Computed values

CCHCO on the (0001) surface of ruthenium by rev-vdW-DF2 → net charge of the adsorbed species by Bader analysis -1.06 e, work function change upon adsorption at one adsorbate per 1.02 nm² -0.02 eV, highest harmonic vibrational frequency of the adsorbate 3031 cm⁻¹
CH3C(C)(CH3)NH2 on the (110) surface of molybdenum by rev-vdW-DF2 → net charge of the adsorbed species by Bader analysis -0.89 e, work function change upon adsorption at one adsorbate per 1.12 nm² -0.87 eV, highest harmonic vibrational frequency of the adsorbate 3434 cm⁻¹